First-principles data

We ran DFT (r2SCAN) on Ca2NH (Fd-3m) and found that its E_form is -0.94 eV per atom. We ran r²SCAN+rVV10 on ordered Ba0.5Ca0.5Se (R-3m) and found that its mass density is 4.54 g/cm^3, its formation energy ΔE_cp relative to the most competing phases is 40 meV atom⁻¹ and its cohesive energy (E_coh) is 4.79 eV per atom. We ran hybrid DFT (HSE06) on wurtzite-derived Zn3WN4 and found that its calculated E_g^dir is 4.08 eV. We ran DFT (r2SCAN) on the (001) surface of Ge-containing Si at +3% strain and a relative Bi chemical potential of −0.3 eV and found that its surface energy γ is 0.728 J/m^2, its distance from a phase boundary is 0.57 eV and its segregation energy ΔE_seg is -0.0871 eV.